Computed values

| Formula | System | Theory | Remark | Result |
|---|---|---|---|---|
| SiO$_2$(101) (α-cristobalite, single SiOH: 4.9 nm⁻²) | S atom (in HMnS; bonded to H and Mn; accepting an H bond from O) of the adsorbed product of the step O-Mn(EtCp)* + H2S → O-Mn(SH)* + EtCpH (earlier: Mn(EtCp)2 binds at O-H and loses EtCp as EtCpH), at a coverage of 0.61/nm² | HSE06 ΔSCF on r²SCAN+rVV10 geometries | its lab check passed, but had no case like this; the product may have lower forms | S 2p3/2 binding energy (referenced to the vacuum level of the adsorbate-free surface, calibrated to one measured line) 167.37 eV |
| HfO$_2$/SiO$_2$ gate stack on Si$_{0.75}$Ge$_{0.25}$(001) biaxially strained to Si | added S atom (bonded to 2 Si at 2.11 Å with an angle of 101°; 0.6 Å into the amorphous SiO2 from the Si0.75Ge0.25/SiO2 interface at the channel's lower face) at a Si dangling bond (backed by two Ge and one Si) with added S (charge -1; 0.2 Å into the Si0.75Ge0.25 from the Si0.75Ge0.25/SiO2 interface at the channel's lower face) in a stack | r²SCAN ΔSCF on HSE06 geometries | atoms' shifts narrowly missed their lab check; one small model of the interface; the alloy is an ordered stand-in | S 2p3/2 BE referenced to the Si$_{0.75}$Ge$_{0.25}$ VBM (calibrated to a single experimental peak) 161.79 eV |
| bare α-Al2O3(1-102) | S atom (in C2H5S; bonded to C, and to Al of the surface; accepting an H bond from O) of reacted EtSH (split into C2H5S (on Al) and H (on O)), coverage 0.82 per nm² | PBEsol ΔSCF on r²SCAN+rVV10 geometries | its lab check passed, but had no case like this; other products may be lower | S 2p3/2 binding energy (referenced to the vacuum level of the adsorbate-free surface, calibrated to one measured line) 166.81 eV |
| bare Mo(110) | S atom (bonded to 4 Mo of the surface) of reacted SF4 (split into S (on Mo) and 4 × F (on Mo)), coverage 0.89 per nm² | PBEsol ΔSCF on r²SCAN+rVV10 geometries | its lab check passed, but had no case like this; other products may be lower | S 2p3/2 BE (vs. E$_F$, one-point calibration to experiment) 161.78 eV |
| amorphous Al2O3 on amorphous InGaZnO4 | added S atom (bonded to 3 Ga at 2.24 to 2.59 Å and 1 Zn at 2.27 Å; 2.6 Å into the amorphous InGaZnO4 from the interface) at an O vacancy with added S (charge 0; 2.6 Å into the amorphous InGaZnO4 from the interface) in a stack | HSE06 ΔSCF | atoms' shifts narrowly missed their lab check; one small model of the interface | S 2p3/2 core-level binding energy referenced to the a-InGaZnO$_4$ VBM (calibrated against one experimental line) 159.29 eV |